Simulation summary

Crystal	Symmetry	Case	Theory	Remark	Result
luzonite Ga3AlAs4	P-43m	Rh on Ga's site, an ordered alloy	G0W0 from r2SCAN + r2SCAN relaxation energies	less sure for a partly filled d or f shell; a charge may not be stable; not converged with the cell's size; not checked against measurements	(2+/+) double donor level above the valence band 0.17 eV
alpha-quartz SiO2	P3221	Sn on Si's site next to interstitial H, in its lowest form at each charge	HSE	not checked against measurements	(0/−) acceptor level above the valence band 4.29 eV